Computed values

Within DFT-HSE06, a neutral vacant silicon site (8-fold site) in Ru$_4$Ge$_3$Si$_3$ (C2) (calculated in a cell of 40 atoms) is found to have a computed widest gap near the Fermi level of 0.427 eV.

A neutral Co vacancy (site 3 of 6) in Ta2NbMoCo12 (C2) (32-atom cell, from the pure elements) was studied in DFT (LDA) (remark: doubtful: it includes the strain energy of another functional's geometry), where its formation energy equals 2.54 eV.

GaCu$_2$La$_2$ (100) (Immm) (4.3 Å thick layer) was studied in DFT-r2SCAN, where its computed band gap equals 0.00 eV.

Within DFT-HSE06, Ru$_3$Mo$_2$W (11$\bar{2}$0) (P$\bar{6}$m2) (8.2 Å thick layer) is found to have a density of states within about 0.2 eV of the Fermi level of 0.625 states/eV per atom.

Within DFT-PBEsol, an iodine dopant on a sulfur site in AlPSSe$_3$ (P1) (substitution level 1/8) is found to have a net spin moment of the cell of 1 μB and a largest spin moment on one atom of 0.202 μB.

Within DFT-r2SCAN, trirutile V$_2$WO$_6$ (100) (4.6 Å thick layer) is found to have an electron affinity of 4.98 eV.

Within SCAN+rVV10, Mn$_3$NaO$_6$ (C2/m) is found to have a net magnetic moment of 0.80 μB/atom.

A (100) surface slab of NiScC$_2$ (approx. thickness 8 Å, Cu instead of the outermost Ni) was studied in HISS, where its computed band gap equals 0.00 eV.

Within DFT-r2SCAN, an arsenic dopant on a germanium site in TaGe (P2$_1$3) (substitution level 1/16) is found to have a density of states within about 0.4 eV of the Fermi level of 0.322 states/eV per atom.

The neutral aluminum self-interstitial in Al$_5$CuPtSr (Imm2) (calculated in a cell of 32 atoms) was studied in optB88-vdW, where its density of states within about 0.4 eV of the Fermi level equals 0.297 states/eV per atom.

A tin dopant on an antimony site (site 2 of 7) in Al$_8$AsSb$_7$ (P3m1) (substitution level 1/21) was studied in DFT-PBEsol, where its substitution energy equals 1.06 eV.

Within DFT-PBEsol, a phosphorus dopant on a selenium site in Cd$_3$Se$_2$Te (Imm2) (substitution level 1/10) is found to have a substitution energy of 1.89 eV.

A neutral Sr vacancy in Sr2Cu3Se2O2 (I4/mmm) (36-atom cell, from the pure elements) was studied in DFT-PBEsol (remark: doubtful: a missing or small moment may come from starting with too little spin, or none), where its formation energy equals 5.20 eV.

In$_3$AlLa$_4$O$_4$ (I4mm) was studied in N12, where its volume equals 22.8 Å³/atom.

A neutral Au vacancy (4-fold site) in SrAu2Ga2 (P4/nmm) (30-atom cell) was studied in BEEF-vdW, where its density of states within about 0.4 eV of the Fermi level equals 0.470 states/eV per atom.

Within DFT-PBEsol, a zinc dopant on an iron site in AlFeCrHf (F$\bar{4}$3m) (substitution level 1/8) is found to have a net spin moment of the cell of 24 μB and a largest spin moment on one atom of 2.646 μB.

N substituting for O in Rb2PdO2 (Immm) (1 in 14) was studied in DFT-HSE06, where its lattice constant a equals 3.175 Å, its lattice constant b equals 6.248 Å, its lattice constant c equals 9.126 Å, its mean distance from the doped site to its 2 nearest neighbours equals 1.983 Å and its change in volume per atom equals 0.585 %.

Mo$_3$Nb$_2$Ti (010) (Amm2) (9.1 Å thick layer) was studied in HISS+SOC, where its work function equals 4.79 eV.

Within DFT-HSE06, Al substituting for Sn (site 3 of 3) in Sn3Ge5 (Cm) (1 in 12) is found to have a density of states within about 0.4 eV of the Fermi level of 0.106 states/eV per atom.

Within DFT-r2SCAN, a (010) surface slab of NbTa$_2$Sc$_3$C$_6$ (~14 Å thick ({11-20} of the parent hexagonal lattice)) is found to have a density of states within about 0.2 eV of the Fermi level of 0.214 states/eV per atom.

Within DFT-HSE06, In$_3$Pd$_2$Ca$_2$ (110) (C2/m) (8.0 Å thick layer) is found to have a computed band gap of 0.00 eV.

Cu$_2$GeS$_2$Se (010) (Imm2) (11.2 Å thick layer) was studied in GAM, where its electron affinity equals 4.41 eV.

GaIn$_7$Se$_5$S$_3$ (Pm) was studied in SevenNet-0+D3(BJ) (machine-learned potential), where its volume equals 27.8 Å³/atom.

A neutral Cu interstitial in Ga4Al2PAs5 (Pm) (24-atom cell, from the pure elements) was studied in mBEEF (remark: doubtful: it includes the strain energy of another functional's geometry), where its formation energy equals 2.18 eV.